We ran r2SCAN + a Boltzmann size-effect model on MoPt2-type Pt2W (J ∥ [010] on (100), single crystal, Fuchs-Sondheimer-type diffuse surfaces with p = 0) (remark: not checked against measurements; its bulk resistivity comes from a calculation that missed its lab check) and found that its ρ(295 K) of a square wire, w = h = 5 nm is 46.5 micro-ohm cm, its ρ(295 K) of a square wire, w = h = 10 nm is 33.2 micro-ohm cm and its ρ(295 K) of a square wire, w = h = 20 nm is 26.6 micro-ohm cm.